Computed values

low-density a-InGaZnO4 model with ρ = 4.75 g·cm⁻³, O atom (bonded to 2 In, 1 Ga and 1 Zn; 2.80 Å from the defect) at an O vacancy (charge +2; the missing O was bonded to 1 In and 3 Zn; nearest metals In at 2.0 Å, Zn at 2.0 Å, Zn at 2.3 Å, Zn at 3.1 Å and Zn at 3.2 Å); LAK on r2SCAN geometries (remark: such values missed their lab check; a learned potential made the glass); ¹⁷O NMR quadrupolar coupling parameter C_Q: 2.59 MHz